Calculated properties

[r2SCAN] a Si dangling bond (backed by two Si and one O) near the interface of HfSiO4 on Si(001), 0.6 Å into the Si from interface 2, the lower (001) face of Si against HfSiO4 (remark: one site in one model; shallow levels aren't counted): q(E_F = E_VBM), Si = 1 e, stable charge state at the Si CBM = 0.00 e
[r²SCAN+rVV10] a-Si:H with C_H = 10 at.% (simulation cell: H12Si108), reaction Si-H + HF → Si-F + H2 of one molecule with one Si-H bond, at one 1.5 Å bond picked as typical, with the attacked Si bonded to H at 1.50, Si at 2.30, Si at 2.30 and Si at 2.36 Å, and the leaving H to 1 Si, at the transition state (remark: a learned potential made the glass): Bader effective charge of the Si being attacked = 0.42 e, Bader charge on the leaving H atom = -0.45 e, QTAIM charge of the molecule's F atom = -0.77 e, Bader charge q(H) of the transferred atom = 0.41 e
[r²SCAN+rVV10//rev-vdW-DF2] CH3C(CH3)C(CH3)CH3/Ru(10-15) (remark: the same calculation in rev-vdW-DF2 missed its lab check on binding energies): ΔG of adsorption at 200 °C and a pressure of 10 Pa, harmonic adsorbate model = -0.96 eV, ΔG of adsorption at 300 °C and a pressure of 10 Pa, harmonic adsorbate model = -0.67 eV, ΔG of adsorption at 400 °C and a pressure of 10 Pa, harmonic adsorbate model = -0.38 eV
[r2SCAN] amorphous In-Ga-Zn-O (In:Ga:Zn = 1:2:1), O atom (bonded to 1 In and 2 Zn; 2.92 Å from the defect) at an O vacancy holding one H (charge -1; as H on metal; the missing O was bonded to 1 Ga and 3 Zn; nearest metals Zn at 1.7 Å, Zn at 1.8 Å, Zn at 2.3 Å, Ga at 2.8 Å and In at 3.5 Å) (remark: such values missed their lab check; a learned potential made the glass; metals trap two of the electrons, and in HSE06 such forms are almost never as stable as charge +1): ¹⁷O NMR quadrupolar coupling parameter C_Q = 3.88 MHz, quadrupole asymmetry parameter η = 0.47
[HSE06-D3(BJ)//r²SCAN+rVV10] (01-12) GaF3 at the fivefold site, ligand transfer F* + Al(CH3)3 → CH3* + AlF(CH3)2, which hands CH3 to a top Ga atom (originally bonded to 5 F), 2.01 nm² surface cell (remark: r2SCAN+rVV10 missed its lab check on barriers; no saddle was found; the barrier from the intact adsorbed state is unknown): effective activation energy E_a,eff (largest uphill climb from any state to a later one, desorption included) = 1.78 eV
[harmonic transition-state theory on RPBE//rev-vdW-DF2] surface reaction CCN_ads → C2_ads + N_ads on single-crystal Ir(111): log₁₀ of the forward rate constant k_f (s⁻¹) at 200 °C = -17.0, log₁₀ of the forward rate constant k_f (s⁻¹) at 300 °C = -11.9, log₁₀ of the forward rate constant k_f (s⁻¹) at 400 °C = -8.3, 300 °C reverse rate constant per site at unit coverages, log10(k/s⁻¹) = -2.1
[DD-PBE0] oxygen vacancy in amorphous indium–gallium–zinc oxide (In:Ga:Zn atomic ratio 1:3:2) (remark: a learned potential made the glass; not checked against measurements): std. dev. over sites of the lowest single-hop barrier for the vacancy to move, charge +2 = 0.35 eV
[HSE06 + Boltzmann transport with a constant relaxation time] body-centered cubic Li, DFT-r2SCAN optimised crystal structure (remark: the same calculation in r2SCAN missed its lab check on Hall coefficients for a constant mean free path): ordinary R_H (295 K, B → 0) = -1.27 ×10⁻¹⁰ m³/C